Simulation summary

HISS gives a Sn-on-Hf substitution (SnHf) in monoclinic hafnium oxide in P2₁/c, #14 (spin-polarized, total moment 1 μB at charge state +1 and 0 μB at charge state 0) (remark: such values missed their lab check) an effective phonon energy ħΩ in charge state +1, along the +1/0 configuration coordinate of 27 meV, a ΔE_rel at q = 0, initial geometry q = +1 of 1.43 eV, a Huang–Rhys factor for lattice relaxation after the charge-state change +1 → 0, evaluated in charge state 0 of 43, an effective phonon energy ħΩ in charge state 0, along the +1/0 configuration coordinate of 29 meV and a luminescence band width at 0 K for capture of an electron by the defect with charge +1 of 0.56 eV.